DFT results

Within r2SCAN+rVV10, K2NaN9 (C2/m) (remark: doubtful: it includes the strain energy of another functional's geometry) is found to have an alloy formation enthalpy from the C2/m parent compounds NaN3 and KN3 of 5.897 meV/atom.